Computed values

r2SCAN run on S-for-anion substituted Pca21 ZrO2, 1.56% of the anion sites, stress: 0, cell: Zr32O63S, polarization switching: homogeneous, path: via tetragonal (remark: the same calculation in r2SCAN+rVV10 missed its lab check; probably an upper bound; real films switch at far lower fields) finished: intrinsic coercive field for forward switching, from the steepest slope of the energy path = 9.5 MV/cm, intrinsic coercive field from the maximum slope of the switching path, backward = 9.3 MV/cm
r²SCAN+rVV10 run on polar orthorhombic (Pca21) HfO2 with Y on 6.25% of the cation sites and compensating vacancies on 1.56% of the O sites, (001) thin film, in-plane biaxial strain +3%, one Hf30Y2O63 quasirandom supercell, homogeneous ferroelectric switching along the Pbcm path in which O²⁻ penetrates the cation planes (remark: this method missed its lab check; real films switch at far lower fields) finished: intrinsic coercive field for forward switching, from the steepest slope of the energy path = 17.3 MV/cm, intrinsic coercive field from the maximum slope of the switching path, backward = 16.5 MV/cm